Calculated properties

- V₂Te (P4/nmm), on the lattice of Ta2Te: HSE06+D3(BJ) (remark: doubtful: a control may not isolate what it is meant to, or may not be quite as described; without LO-TO splitting) top zone-centre optical mode 345 cm⁻¹
- ZrSe₂ (P2₁/m): PBEsol (remark: without LO-TO splitting) top zone-centre optical mode 238 cm⁻¹